Within PBEsol on HSE06 geometries, vanadium on the In site in bixbyite In₂O₃ in No. 206 (charge 0, spin 1, on the In site with 6 O at a mean 2.19 Å, about C2 symmetry, nucleus: In with 6 O at 2.12 to 2.25 Å, 3.82 Å from the atom with the most spin, mean of 2 alike) (remark: rough, as it's sensitive to the k-mesh; the isotropic part lacks core polarization) is found to have an isotropic hyperfine coupling constant a_iso for ¹¹⁵In of 12.8 MHz and an anisotropic ¹¹⁵In hyperfine interaction constant b (A∥ = a + 2b) of 0.33 MHz.